DFT results

formula  space group  case  method  remark  result
HfZrO4  P-1  self-trapped electron  DFT (r2SCAN)  -  trapping energy E_trap 0.17 eV; level position below the CBM 0.78 eV; lattice deformation energy 0.61 eV; migration barrier 0.08 eV
chalcopyrite-type zinc germanium phosphide  -  electron self-trapping  DFT (r2SCAN)  no self-trapped carrier was found  trapping energy E_trap 0.00 eV
low-temperature La2O6W  -  electron self-trapping  DFT (r2SCAN)  -  trapping energy E_trap 0.84 eV; level position below the CBM 1.82 eV; lattice deformation energy 0.98 eV; migration barrier 0.34 eV
Sr2TiO(PO4)2  Cc  self-trapped electron  DFT (r2SCAN)  -  trapping energy E_trap 0.80 eV; level position below the CBM 1.77 eV; lattice deformation energy 0.97 eV; migration barrier 0.17 eV